Computed values

Crystal	System	Method	Remark	Result
In-Ga-Zn oxide (amorphous, 1:2:1 metal atomic ratio)	nearest metal to an H on metal at an O vacancy holding one H (charge -1; with two electrons trapped on metals)	HSE06 ΔSCF on r2SCAN geometries	not checked against measurements; a learned potential made the glass; some sites may ionize in a larger cell; most sites are probably less stable than at charge +1	intersite spread in the chemical shift of the In 3d photoelectron binding energy (1σ, restricted to the 4 sites where that atom is In) 0.10 eV
a-InGaO (In:Ga = 1:1)	nearest metal to an H on metal at an O vacancy holding one H (charge +1)	LAK ΔSCF on r2SCAN geometries	not checked against measurements; a learned potential made the glass; some sites aren't minima in HSE06; some sites include a lasting rearrangement of the glass	intersite spread in the chemical shift of the In 3d photoelectron binding energy (1σ, restricted to the 7 sites where that atom is In) 0.23 eV